The reaction C8H20NSi* → CH2* + C7H18NSi* at a full inhibitor layer of butyl(dimethylamino)dimethylsilane (bound by SiMe2(nBu)(NMe2) → SiC8H20N* + ½ H2; 2.0 per nm²) on pristine W(110) (1.48 nm² cell) was studied in r2SCAN+rVV10 (remark: this method missed its lab check on layers' densities and losses), where its energy barrier equals 0.14 eV.
The reaction C3H8N* + H2O → NMe3 + OH* at a full inhibitor layer of trimethylamine (bound by NMe3 → C3H8N* + ½ H2; 3.2 per nm²) on pristine Ru(0001) (1.57 nm² cell, gas at 10 Pa) was studied in transition-state theory on optB88-vdW//r2SCAN+rVV10 (remark: r2SCAN+rVV10 missed its lab check on layers' densities and losses), where its log k_b (base 10, backward reaction, s⁻¹) at 250 °C equals 4.6, its E_a,des of the gaseous product at 250 °C (Arrhenius) equals 0.76 eV, its log10 of the first-order rate constant for desorption of the gaseous product in s⁻¹ at 250 °C equals 10.1 and its log10 γ (γ = reaction probability per collision) at 250 °C equals -7.0.
Within optB88-vdW//r2SCAN+rVV10, the reaction O-H* + Ru(tmm)(CO)3 → O-Ru(CO)3(tmm·H)* (Ru(tmm)(CO)3 = tricarbonyl(trimethylenemethane)ruthenium) at a full inhibitor layer of bis(dimethylamino)dimethylsilane (bound by SiMe2(NMe2)2 + H* → SiC4H12N* + C2H7N; 2.0 per nm²) on amorphous MoO3 with 4.1 OH per nm² (a model of molybdenum's native oxide) (1.46 nm² cell) (remark: not checked against measurements; a structure isn't fully relaxed; from a constrained structure, not a true saddle; one patch of a glass that a learned potential made) is found to have an apparent barrier (transition state vs. separated reactants) of 0.82 eV, an energy barrier with respect to the adsorbed state of 1.58 eV and a ΔE‡ shift of the TS level by the inhibitor (inhibited − uninhibited, best site on each) of 0.82 eV.
The reaction O-H* + Hf(NMe2)4 → O-Hf(NMe2)3* + HNMe2 (Hf(NMe2)4 = tetrakis(dimethylamido)hafnium) at a full inhibitor layer of CF3C2H4SH (bound by CF3C2H4SH + OH* → C3H4SF3* + H2O; 3.3 per nm²) on amorphous HfO2 with 6.7 OH per nm² (1.19 nm² cell, gas at 10 Pa) was studied in transition-state theory on HSE06-D3(BJ)//r2SCAN+rVV10 (remark: not checked against measurements; an unconfirmed saddle; one patch of a glass that a learned potential made; with estimated vibrations), where its activation energy of the reaction from the adsorbed state, from the local Arrhenius slope at 250 °C equals 0.89 eV, its common logarithm of the forward reaction rate coefficient (per second, from the adsorbed state) at 250 °C equals -1.4, its log k_b (base 10, backward reaction, s⁻¹) at 250 °C equals 10.5 and its log10 γ (γ = reaction probability per collision) at 250 °C equals -13.7.
Within transition-state theory on r2SCAN+rVV10, the reaction [C5H7O2]* + RuCpEt(CO)2 → Et* + [C5H7O2]Ru(C5H5)(CO)2* (RuCpEt(CO)2 = dicarbonyl(cyclopentadienyl)(ethyl)ruthenium) at a full inhibitor layer of acetylacetone (enol) (bound by Hacac → C5H7O2* + ½ H2; 3.4 per nm²) on clean (100)-oriented TiN surface (1.78 nm² cell, gas at 10 Pa) (remark: not checked against measurements; from a constrained structure, not a true saddle; its electronic state is in doubt; with estimated vibrations) is found to have a log10 of the pre-exponential factor for the reaction from the adsorbed state in s⁻¹ at 250 °C of 12.0 and a common logarithm of the forward reaction rate coefficient (per second, from the adsorbed state) at 250 °C of -32.4.
Within r2SCAN+rVV10, (1-ethyl-1,4-cyclohexadiene)(ethylbenzene)ruthenium adsorbed on a full inhibitor layer of trimethoxy(propyl)silane (bound by Si(nPr)(OMe)3 + H* → SiC5H13O2* + CH4O; 2.8 per nm²) on a-SiO₂ slab with 4.1 surface OH per nm² (1.45 nm² cell) (remark: one patch of a glass that a learned potential made; the slab has a lower form) is found to have a shortest H···H distance between the molecule and an inhibitor of 2.16 Å and a height of the precursor Ru atom above the topmost heavy atom of the undisturbed layer of 3.2 Å.
Within transition-state theory on HSE06-D3(BJ)//r2SCAN+rVV10, bis(ethylcyclopentadienyl)ruthenium adsorbed on a full inhibitor layer of aniline (bound by aniline + OH* → C6H6N* + H2O; 4.9 per nm²), less one molecule per cell, on hydroxylated wz-ZnO(0001) slab with a bridging OH surface density of 5.6 nm⁻² (1.44 nm² cell) (remark: not checked against measurements; the polar slab has an unscreened field; with estimated vibrations) is found to have a molecular desorption activation energy from the local Arrhenius slope at 250 °C of 0.65 eV, a log10 k_des (k_des in s⁻¹) for desorption of the intact molecule at 150 °C of 10.5, a log10 k_des (k_des in s⁻¹) for desorption of the intact molecule at 250 °C of 12.0 and a log10 k_des (k_des in s⁻¹) for desorption of the intact molecule at 350 °C of 13.0.
Within transition-state theory on rev-vdW-DF2//r2SCAN+rVV10, the reaction [C4H9S]* + Hf(NMe2)4 → NMe2* + [C4H9S]Hf(NMe2)3 (Hf(NMe2)4 = tetrakis(dimethylamido)hafnium) at a full inhibitor layer of butanethiol (bound by BuSH → C4H9S* + ½ H2; 7.0 per nm²), less one molecule per cell, on pristine Rh(111) (0.99 nm² cell, gas at 10 Pa) (remark: not checked against measurements; a surface atom is drawn up, over an unknown barrier; an inhibitor lifts off the surface, over an unknown barrier; from a constrained structure, not a true saddle; its electronic state is in doubt; r2SCAN+rVV10's magnetism here may be an artefact; the final products' energy is unknown; the reference layer relaxed to a lower form; with estimated vibrations) is found to have a log10 of the net rate per site in s⁻¹ at 150 °C, for this reaction in the absence of competing ones of -44.8, a log10 of the net rate per site in s⁻¹ at 250 °C, for this reaction in the absence of competing ones of -37.6 and a log10 of the net rate per site in s⁻¹ at 350 °C, for this reaction in the absence of competing ones of -32.6.